Simulation summary

At the DFT (r2SCAN) level, orthorhombic Sc2PtSi in Amm2 shows a Sc 3d orbital occupancy per atom of 1.8, a Sc 3d-band center vs. EF (occupied states) of -2.19 eV, a Pt 5d orbital occupancy per atom of 9.0, a Pt 5d-band center vs. EF (occupied states) of -3.83 eV, a Si 3p orbital occupancy per atom of 3.3 and a Si 3p-band center vs. EF (occupied states) of -2.75 eV.